According to r2SCAN meta-GGA, Ag$_{4}$SiGeS$_{6}$ [Cm, no. 8] has an average of the 4 shortest interatomic distances from the S site of 2.439 Å.

At the HSE06 hybrid DFT level, Be2HgZnS4 [Cm] shows an average of the 4 shortest interatomic distances from the S site of 2.294 Å.